Nb4Ru2Mo3 (P-3m1, #164) / PBEsol / minimum optical phonon frequency ω_min at the Γ point (imaginary modes negative): 126.0 cm-1 / 300 K lattice-scattering resistivity in the basal plane: 31.53 micro-ohm cm / ρ_c (phonon-limited, 300 K): 21.29 micro-ohm cm / electron-phonon interaction constant lambda: 0.596 / electron mean free path λ (300 K): 4.887 nm
AgSn2 (R-3m) / LDA+SOC (remark: doubtful) / average Fermi velocity: 9.836 10⁵ m/s